DFT results

crystal	symmetry	theory	result
calcium copper chromium sulfide (CaCuCrS$_{3}$)	P2$_{1}$/m	DFT-r2SCAN	elastic constant (C11) 85.9 GPa; elastic constant (C12) 39.3 GPa; elastic constant (C13) 57.3 GPa; elastic constant (C22) 165 GPa; elastic constant (C23) 41.3 GPa; elastic constant (C33) 134 GPa
TiMn2C	P4/nmm	DFT-r2SCAN	formation energy -0.47 eV/atom
Ho-Rh-In compound Ho$_{4}$RhIn	F-43m	DFT-r2SCAN	electrons per atom (filled shells, In 5p) 2.4; band centre from the Fermi level (filled shells, In 5p) -2.24 eV
Ti-Zn-Ga compound Ti$_{12}$ZnGa$_{3}$	P4/mmm	DFT-r2SCAN	mean Bader basin volume (Ti) 14.0 Å³; mean Bader basin volume (Zn) 21.6 Å³; mean Bader basin volume (Ga) 23.0 Å³